Calculated properties

Compound, Space group, Theory, Reflectivity (450 nm) [%], Reflectivity (550 nm) [%], Reflectivity (633 nm) [%], Reflectivity (650 nm) [%]
AgZn2Al, R-3m, DFT-r2SCAN, 80, 82, 82, 81
BaNi2Ir, R3m, DFT-r2SCAN, 53, 57, 60, 60
Y5PdIn2, Pbam, DFT-r2SCAN, 39, 49, 56, 57
SrCo2P2N, I4/mmm, DFT-r2SCAN, 30, 29, 31, 32
ScHf2Rh5, Pbam, DFT-r2SCAN, 47, 52, 54, 53
Hf2ZrAs, Cmcm, DFT-r2SCAN, 47, 53, 55, 55
NbRuPtGa, I-4m2, DFT-r2SCAN, 56, 55, 53, 53
PdAg2, C2/m, DFT-r2SCAN, 55, 60, 61, 61
Mo2Al13, P-1, DFT-r2SCAN, 64, 61, 58, 58
HfVRh4Zn2, P4/mmm, DFT-r2SCAN, 56, 49, 49, 50
Ce3Al, P63/mmc, DFT-r2SCAN, 60, 62, 64, 64
Ca2Rh3IrAs4, P-4m2, DFT-r2SCAN, 42, 48, 58, 59
CaPt2AlSn, P4/nmm, DFT-r2SCAN, 42, 62, 70, 71
CaIr3Ge2, P6/mmm, DFT-r2SCAN, 48, 63, 63, 63
MgPd2In3, Cmcm, DFT-r2SCAN, 65, 64, 67, 68
Sc4As2PS, P2/m, DFT-r2SCAN, 37, 37, 34, 34